First-principles data

A S vacancy defect (VS) in DyPSe3S in No. 2 was studied in r²SCAN+rVV10 with HSE06 band edges (remark: further charges may be stable), where its unpaired electrons (charge +1) equals 1 and its unpaired electrons (charge 0) equals 0.00. The (102) surface of SrHfPt in P4/nmm (ending in Pt over Sr and Hf) was studied in r²SCAN, where its work function equals 2.9 eV. The (310) surface of MgCd$_2$Se$_2$S in Cmc2$_1$ (terminated by CdSe over MgCdSeS) was studied in r²SCAN+rVV10, where its outer atoms move out from slab middle (Se) equals 0.22 Å and its outer atoms move out from slab middle (Cd) equals -0.60 Å. Within r²SCAN with HSE06 band edges, a $\mathrm{Co_{Zn}}$ center in CuZn$_3$InS$_5$ (copper zinc indium sulfide) in P1 (Wyckoff site 1a, x = 0.0, y = 0.2, z = 0.4) (remark: further charges may be stable) is found to have a transition level above valence band (0/-1) of 2.15 eV and a transition level below conduction band (0/-1) of 0.02 eV. A $\mathrm{Mn_{Mo}}$ center in 2H-molybdenum sulfoselenide (at the defect's most favorable μ limit) was studied in r²SCAN+rVV10 with HSE06 band edges, where its formation energy with Fermi level in mid gap equals 1.60 eV. An isolated Cu impurity in lambda-WFe$_2$ was studied in r²SCAN (remark: it replaces Fe), where its heat of solution at saturation equals 0.43 eV and its change of volume equals -1.9 Å³ per solute atom. A random solid solution of Zn$_{0.625}$Mg$_{0.375}$GeP$_2$ in I$\bar{4}$2d was studied in r²SCAN, where its formation energy equals -0.3 eV/atom. A $\mathrm{H_{i}}$ center in PdB$_2$O$_4$ in I$\bar{4}$2d was studied in r²SCAN with HSE06 band edges, where its transition level above valence band (+1/0) equals 2.00 eV and its transition level below conduction band (+1/0) equals 0.92 eV. Within r²SCAN+rVV10, C$_6$H$_6$CdN$_{10}$O$_2$S in P$\bar{1}$ is found to have a layer thickness between outermost nuclei of 9.11 Å, a layer spacing in the crystal of 8.90 Å and a shortest contact between layers of 2.27 Å. Within r²SCAN with HSE06 band edges, a $\mathrm{N_{O}}$ center in Ba$_4$SrO$_5$ (barium strontium oxide) in I4/m (Wyckoff position 2b at (0, 0, 0.5)) is found to have a transition level above valence band (0/-1) of 2.25 eV and a transition level below conduction band (0/-1) of 1.23 eV. Within r²SCAN with HSE06 band edges, a $\mathrm{H_{i}}$ center in Sr$_2$TiO(PO$_4$)$_2$ in Cc (at the defect's most favorable μ limit) (remark: further charges may be stable) is found to have a formation energy with Fermi level at valence band top (charge +1) of -2.76 eV and a formation energy with Fermi level at valence band top (charge 0) of 0.68 eV. Mg on Al's site in ZnAlSbTe in R3m (in the growth that favours it most) was studied in r²SCAN+rVV10 with HSE06 band edges, where its formation energy with Fermi level in mid gap equals 0.43 eV. Within r²SCAN, the (011) surface of Ti4GeSi7 in I212121 (ending in half a plane of TiGeSi over TiSi2) is found to have an outer atoms move out from slab middle (Ti) of -0.13 Å, an outer atoms move out from slab middle (Ge) of -0.10 Å and an outer atoms move out from slab middle (Si) of 0.03 Å. Within HSE06, the (102) surface of tetragonal silver mercuric iodide (terminated by I over Ag$_2$HgI$_2$, from the bulk band edges) is found to have an ionization energy of 6.6 eV. Within r²SCAN, the (001) surface of LaNi$_2$Ge$_2$ (lanthanum nickel germanide) in I4/mmm (terminated by Ge over 2 Ni) is found to have a work function of 4.7 eV. The (110) surface of antifluorite dirubidium selenide in Fm$\bar{3}$m (terminated by a half-occupied layer of Rb$_2$Se over Rb$_2$Se) was studied in r²SCAN+rVV10, where its outer atoms move out from slab middle (Rb) equals -0.02 Å and its outer atoms move out from slab middle (Se) equals -0.20 Å. Within r²SCAN with HSE06 band edges, a $\mathrm{Ti_{Ta}}$ center in Sr$_2$RhTaO$_6$ (strontium rhodium tantalum oxide) in I4/m (remark: further charges may be stable) is found to have a transition level above valence band (0/-1) of 0.44 eV and a transition level below conduction band (0/-1) of 2.58 eV. Within r²SCAN, the (111) surface of A15 V$_3$Ir in Pm$\bar{3}$n (terminated by a half-occupied layer of Ir over 3 V) is found to have a surface energy of 3.4 J/m2. A $\mathrm{C_{Si}}$ center in sodium monosilicide (NaSi) in C2/c (8f position, fractional coordinates 0.06, 0.2, 0.69, synthesis conditions most favouring the defect) was studied in r²SCAN with HSE06 band edges, where its formation energy with Fermi level at valence band top (charge +2) equals 2.53 eV, its formation energy with Fermi level at valence band top (charge +1) equals 2.30 eV, its formation energy with Fermi level at valence band top (charge 0) equals 2.20 eV, its formation energy with Fermi level at valence band top (charge -1) equals 4.04 eV and its formation energy with Fermi level at valence band top (charge -2) equals 6.16 eV. Within r²SCAN, the (10$\bar{1}$0) surface of Sc$_6$CoSb$_2$ (scandium cobalt antimonide) in P$\bar{6}$2m (terminated by Sc over Sb) is found to have a moment within spheres of topmost atoms (Co) of 0.54 μB. Within r²SCAN, the (101) surface of CaRu2GeP in I4mm (ending in Ru over P) is found to have a work function of 4.6 eV. An isolated Te impurity in Ti$_4$GeSi$_3$ in P2$_1$/m was studied in r²SCAN (remark: it replaces Si; with a chemical potential of -0.27 eV for the replaced atom), where its heat of solution from its element equals 1.86 eV. A $\mathrm{Ge_{C}}$ center in Si$_2$(CN$_2$)N$_2$ in Aea2 was studied in r²SCAN with HSE06 band edges (remark: further charges may be stable), where its unpaired electrons (charge +1) equals 1, its unpaired electrons (charge 0) equals 0.00, its unpaired electrons (charge -1) equals 1 and its unpaired electrons (charge -2) equals 0.00. Within r²SCAN+rVV10 with HSE06 band edges, a $\mathrm{Vac_{Al}}$ center in InAlAs$_2$ (indium aluminum arsenide) in R3m (remark: further charges may be stable) is found to have a unpaired electrons (charge +1) of 0.00, a unpaired electrons (charge 0) of 1 and a unpaired electrons (charge -3) of 0.00. Within r²SCAN, the (110) surface of Cu2MnAl Heusler alloy in Fm-3m (ending in Cu2MnAl over Cu2MnAl) is found to have a surface energy of 1.6 J/m2. Within r²SCAN+U+rVV10, the (21$\bar{3}$0) surface of caesium nickel chloride (CsNiCl$_3$) in P6$_3$/mmc (terminated by Cl over Cl, Cs and Cl) is found to have an outer atoms move out from slab middle (Cl) of -0.06 Å. MnCoAs (manganese cobalt arsenide) in Pnma was studied in r²SCAN, where its nearest neighbours (Co–As) equals 2.31 Å and its nearest neighbours (Mn–As) equals 2.55 Å. Within r²SCAN, diffusion of interstitial Sn in tetragonal strontium titanium trioxide (net charge +4) is found to have a migration barrier (in all three dimensions) of 2.06 eV. A $\mathrm{Vac_{As}}$ center in wurtzite aluminium arsenide was studied in DD-RSH-CAM (remark: further charges may be stable), where its transition level above valence band (+3/+1) equals 0.39 eV, its transition level below conduction band (+3/+1) equals 2.15 eV, its transition level above valence band (+1/-1) equals 1.43 eV, its transition level below conduction band (+1/-1) equals 1.11 eV, its transition level above valence band (-1/-3) equals 2.12 eV and its transition level below conduction band (-1/-3) equals 0.42 eV. ScPaS4 in C2/m was studied in r²SCAN+rVV10, where its calculated layer band gap equals 1.72 eV and its calculated layer band gap with spin-orbit coupling equals 1.62 eV. Te on Sb's site in ZnSb2O4 in P42/mbc (in the growth that favours it most) was studied in r²SCAN with HSE06 band edges, where its formation energy with Fermi level at valence band top (charge +1) equals -0.70 eV, its formation energy with Fermi level at valence band top (charge 0) equals 2.01 eV, its formation energy with Fermi level at valence band top (charge -1) equals 4.73 eV, its formation energy with Fermi level at valence band top (charge -2) equals 8.13 eV and its formation energy with Fermi level at valence band top (charge -3) equals 10.87 eV. The $\mathrm{Hf_{Si}}$–$\mathrm{Mg_{Si}}$ pair in quartz (silicon(IV) oxide) in P3$_2$21 was studied in PBE0 (remark: the host may rearrange around Hf_Si–Mg_Si(0); the host may rearrange around Mg_Si(0)), where its binding energy (positive if they attract) (Hf_Si(0) + Mg_Si(0) → Hf_Si–Mg_Si(0)) equals 1.99 eV.